Formula	Symmetry	Method	Plasma frequency [eV]	Rms Fermi velocity [×10⁵ m/s]	Resistivity times mean free path [×10⁻¹⁶ Ω m²]	Lowest plasma frequency [eV]	Highest plasma frequency [eV]	Resistivity times mean free path along best axis [×10⁻¹⁶ Ω m²]
Mg2YSr	P4/mmm, #123	r2SCAN	3.62	4.25	17.1	2.77	3.97	14.7
GaV2Ta	P4/mmm, #123	r2SCAN	2.59	3.67	29.0	2.25	3.16	20.3